cyclo[CH(SiH3)CHCHCHCH] adsorbed on Ni/Si-terminated NiSi(010) (axes b < a < c) by rev-vdW-DF2 -> ΔZPE_ads 0 eV, Bader net charge Q_ads -1.24 e, work-function difference between the surface with and without the adsorbate, one adsorbate per 1.16 nm² -0.69 eV, highest harmonic wavenumber of the adsorbate 3106 cm-1
AlH2(N(CH3)2) adsorbed on Al-terminated NiAl(100) by rev-vdW-DF2 -> ΔZPE_ads 0.08 eV, Bader net charge Q_ads -1.46 e, work-function difference between the surface with and without the adsorbate, one adsorbate per 1.0 nm² -0.51 eV, highest harmonic wavenumber of the adsorbate 3026 cm-1
CuCl adsorbed on Al/Cu-terminated θ-CuAl2(101) by rev-vdW-DF2 -> ΔZPE_ads 0.02 eV, Bader net charge Q_ads -1.45 e, work-function difference between the surface with and without the adsorbate, one adsorbate per 1.41 nm² 0.10 eV, highest harmonic wavenumber of the adsorbate 260 cm-1